{"compound": "NTa", "space_group": "Fm-3m, no. 225", "system": "unsupported Ø 0.42 nm nanowire with [110] axial orientation, made, 4 atoms per unit cell, composition Ta2N2, competing magnetic state with local moments up to 0.23 μ_B summing to 0.47 μ_B", "method": "PBEsol on rescaled r²SCAN geometries", "E − E_ref per 4-atom cell (ref. = spin state with local moments up to 0.31 μB and a summed moment of 0.66 μB) [eV]": 0.009}